We ran PBE on ordered Si0.5Ge0.5 (R-3m, #166) and found that its volume is 22.0 Å³/atom. We ran r2SCAN+rVV10 on ordered Sn0.5Ge0.5O (P4/nmm, #129) (+3% equibiaxial strain in (001)) and found that its lowest optical phonon at the zone centre (negative if imaginary) is -128.9 cm⁻¹. We ran PBE on TiWN (P31m, #157) (+2.4% equibiaxial strain in (0001)) and found that its volume is 12.6 Å³/atom. We ran SevenNet-0 (machine-learned potential) on CaMn4O8 (R-3m, #166) (-1% equibiaxial strain in (0001)) and found that its energy relative to the unstrained cell is 1.859 meV/atom and its mean in-plane stress, positive in tension is -2.188 GPa. We ran r²SCAN on Rb2PtCl4 (P4/mmm, #123) and found that its lowest optical phonon at the zone centre (negative if imaginary) is 66.22 cm⁻¹. When HfZr2TiO8 (C222, #21) (+3% equibiaxial strain in (001)) is calculated with PBEsol, the volume is 13.7 Å³/atom. When BaSr2Zr3O9 (P4/mmm, #123) is calculated with PBEsol, the volume is 14.3 Å³/atom. We ran MACE-MPA-0 (machine-learned potential) on LiPS2 (P-3m1, #164) and found that its volume is 17.0 Å³/atom. When WS3 (Imma, #74) (+2% equibiaxial strain in (010)) is calculated with PBEsol, the density of states within about 0.2 eV of the Fermi level is 0.587 states/eV per atom, the energy relative to the unstrained cell is 8.208 meV/atom and the mean in-plane stress, positive in tension is 3.665 GPa. When TiAl3 (Cmmm) is calculated with r²SCAN (remark: without LO-TO splitting), the highest zone-center phonon frequency is 371 cm-1. When FeCoB2 (Pmc2_1, #26) (-1.2% equibiaxial strain in (001)) is calculated with SCAN, the net magnetic moment is 0.29 μB/atom. We ran PBE+D3(BJ) on W2Re2S3Se5 (P3m1, #156) and found that its density is 9.121 g/cm³, its mean distance to the nearest neighbour is 2.463 Å, its lattice constant a is 3.225 Å, its lattice constant c is 24.88 Å and its mean distance from the Re site to its 6 nearest neighbours is 2.466 Å. When CuNi3 (Pm-3m) (at 6 GPa) is calculated with LDA (VWN) (remark: doubtful), the net magnetic moment is 0.31 μB/atom. We ran LDA (VWN) on AgP2 (P21/c) and found that its calculated smallest direct gap is 0.590 eV. When zinc-blende GaAs (F-43m) is calculated with PBE, the lattice constant a is 5.748 Å, the density is 5.059 g/cm³ and the mean distance to the nearest neighbour is 2.489 Å. Experiment gives it a = 5.65 Å (300 K) and a density of 5.316 g/cm³ (zincblende, 300 K). When NiBi2SnO6 (Cm, #8) is calculated with MACE-MPA-0 (machine-learned potential) (remark: not the ground state), the volume is 14.2 Å³/atom. When tetragonal SrC2 (I4/mmm) (+3% uniaxial strain along [110]) is calculated with r²SCAN, the energy relative to the unstrained cell is 4.565 meV/atom and the uniaxial stress, positive in tension is 2.418 GPa. We ran PBE on a sheet of GaSe (+0.8% biaxial strain in its plane) and found that its ionization energy is 5.78 eV. When ordered Sn0.375Si0.625 (R3m, #160) (+2% (0001) biaxial strain, out-of-plane dimension fixed) is calculated with PBE, the energy relative to the unstrained cell is 9.374 meV/atom and the mean in-plane stress, positive in tension is 2.762 GPa. We ran PBEsol+D3 on Ag5CuSn2 (Pmm2, #25) (uniaxial [010] strain of +0.5%) and found that its density of states within about 0.2 eV of the Fermi level is 0.279 states/eV per atom. When Mg2AsI (R3m, #160) (at p = 2 GPa) is calculated with LDA, the volume is 28.3 Å³/atom. When Al2NP (P-3m1) is calculated with rVV10, the density of states within about 0.2 eV of the Fermi level is 0.205 states/eV per atom. When Si5C3Ge2 (R3m, #160) is calculated with PET-MAD-S 1.6 (machine-learned potential), the formation energy is 0.25 eV/atom. When TiVO4 (Pnc2, #30) is calculated with PBEsol, the lattice constant a is 4.856 Å, the lattice constant b is 4.478 Å, the lattice constant c is 5.438 Å, the density is 4.572 g/cm³, the mean distance to the nearest neighbour is 1.859 Å and the shortest distance from V to its first shell of neighbours is 1.851 Å. When GaAlSe3 (Cm) is calculated with MACE-MPA-0 (machine-learned potential), the bulk modulus is 37 GPa. We ran PBEsol on SrTiO3 (Amm2, #38) (uniaxial [100] strain of -0.8%) and found that its energy relative to the unstrained cell is 0.761 meV/atom and its uniaxial stress, positive in tension is -2.330 GPa. We ran PET-OMAD-S+D3(BJ) (machine-learned potential) on ordered W0.5Mo0.5S2 (Cm, #8) and found that its volume is 16.3 Å³/atom. When ordered Ta0.25Nb0.75C (Pmm2, #25) is calculated with r²SCAN, the density of states within about 0.4 eV of the Fermi level is 0.218 states/eV per atom. We ran r2SCAN+D3(BJ) on ordered GaTe0.5Se0.5 (R3m, #160) (-1.2% equibiaxial strain in (0001)) (remark: without LO-TO splitting) and found that its highest zone-center phonon frequency is 300 cm-1. We ran Stillinger-Weber (force field) on ordered CdS0.5Se0.5 (I2_12_12_1, #24) (-1% equibiaxial strain in (001)) and found that its energy relative to the unstrained cell is 1.799 meV/atom and its mean in-plane stress, positive in tension is -1.103 GPa. We ran PET-MAD-S 1.6 (machine-learned potential) on SiGe11 (P3m1) and found that its shear modulus (Hill average) is 40.48 GPa, its Young's modulus (Hill average) is 100.0 GPa, its elastic constant C11 is 121.4 GPa, its elastic constant C12 is 41.01 GPa, its elastic constant C13 is 24.07 GPa and its elastic constant C33 is 146.8 GPa. When Mg3P2 (P-3m1, #164) is calculated with PBEsol, the static dielectric constant is 21.3.